DFT results

## Zn-Zr co-doped wurtzite AlN with 16.7% Zn and 16.7% Zr on the cation sites, (0001) film at -3% biaxial strain, one quasi-random Al32Zn8Zr8N48 cell
DFT-LDA results
remark: not checked against measurements
longitudinal bulk acoustic wave velocity along the c axis, open circuit: 8.89 km/s

## Mg-Ta co-doped wurtzite GaN with 8.33% Mg and 4.17% Ta on the cation sites, stress-free, one quasi-random Ga42Mg4Ta2N48 cell
r2SCAN meta-GGA results
remark: not checked against measurements
longitudinal bulk acoustic wave velocity along the c axis, open circuit: 7.70 km/s

## wurtzite AlN with 4.17% B on the cation sublattice, (0001) film at -2% biaxial strain, one quasi-random Al46B2N48 cell
DFT (PBEsol) results
remark: not checked against measurements
longitudinal bulk acoustic wave velocity along the c axis, open circuit: 11.38 km/s

## wurtzite GaN with 33.3% Sc on the cation sublattice, (0001) film at +2% biaxial strain, one quasi-random Ga32Sc16N48 cell
r2SCAN meta-GGA results
remark: not checked against measurements
longitudinal bulk acoustic wave velocity along the c axis, open circuit: 6.84 km/s

## wurtzite ZnO with Mg on 16.7% of the cation sites, (0001) film at -1% biaxial strain, one quasi-random Zn40Mg8O48 cell
r2SCAN meta-GGA results
remark: not checked against measurements
longitudinal bulk acoustic wave velocity along the c axis, open circuit: 6.86 km/s

## Mg-Ta co-doped wurtzite GaN with 33.3% Mg and 16.7% Ta on the cation sites, stress-free, one quasi-random Ga24Mg16Ta8N48 cell
HSE06 hybrid DFT results
remark: not checked against measurements
longitudinal bulk acoustic wave velocity along the c axis, open circuit: 6.18 km/s

## wurtzite Al0.75Sc0.25N with Zr on 6.25% of the cation sites and compensating vacancies on 2.08% of the cation sites, (0001) film at -3% biaxial strain, one quasi-random Al32Sc12Zr3N48 cell
r2SCAN meta-GGA results
remark: not checked against measurements
longitudinal bulk acoustic wave velocity along the c axis, open circuit: 9.05 km/s

## wurtzite Al0.75Sc0.25N with Mg on 12.5% of the cation sites and compensating vacancies on 4.17% of the N sites, stress-free, one quasi-random Al30Sc12Mg6N46 cell
r2SCAN+rVV10 results
longitudinal bulk acoustic wave velocity along the c axis, open circuit: 8.62 km/s

## wurtzite-type GaN, (0001) film at -2% biaxial strain
r2SCAN meta-GGA results
remark: not checked against measurements
longitudinal bulk acoustic wave velocity along the c axis, open circuit: 8.41 km/s

## wurtzite Al0.67Sc0.33N with 16.7% B on the cation sublattice, (0001) film at 0% biaxial strain, one quasi-random Al24Sc16B8N48 cell
r2SCAN+rVV10 results
remark: not checked against measurements
longitudinal bulk acoustic wave velocity along the c axis, open circuit: 8.56 km/s

## wurtzite-phase Zn0.67Mg0.33O with an uncompensated oxygen vacancy concentration of 4.17% of O sites, stress-free, one quasi-random Zn32Mg16O46 cell
HSE06 hybrid DFT results
remark: not checked against measurements
longitudinal bulk acoustic wave velocity along the c axis, open circuit: 6.45 km/s

## wurtzite AlN with 8.33% La on the cation sublattice, (0001) film at -3% biaxial strain, one quasi-random Al44La4N48 cell
r2SCAN+rVV10 results
remark: not checked against measurements
longitudinal bulk acoustic wave velocity along the c axis, open circuit: 10.22 km/s